DFT results

[DFT (PBEsol)] Re4 Sc1 U1 in P63mc (remark: doubtful: the cell and its end members may not have kept one structure): URe2–ScRe2 mixing energy (P63/mmc endmembers as reference) = 93.28 meV per atom